DFT results

Q: What does DFT-HSE06 give for Ga replacing Pb (GaPb) in galena (PbS) [No. 225]?
A: The nearest-neighbour distance dNN of Ga (neighbour: S), charge +1 is 2.30 Å, the Ga dopant offset from the lattice site at q = +1 is 0.68 Å, the nearest-neighbour distance dNN of Ga (neighbour: S), charge -1 is 2.98 Å and the Ga dopant offset from the lattice site at q = -1 is 0.02 Å.